Calculated properties

## monoclinic Pt2Bi3Sb (P2_1, no. 4)
r²SCAN results
formation energy from the elements: -0.32 eV per atom